Computed values

1. TiNbCAs (space group P63mc): PET-MAD-S 1.6 (machine-learned potential) V/N 13.8 Å3/atom